DFT results

## CoNiAs [F-43m]
hybrid DFT (HSE06) results
remark: doubtful: it includes the strain energy of another functional's geometry
E_f: -0.03 eV/atom

## Ba₅Mn₅O₁₃ [P4/m, tetragonal]
hybrid DFT (HSE06) results
remark: doubtful: it includes the strain energy of another functional's geometry
E_f: -2.29 eV/atom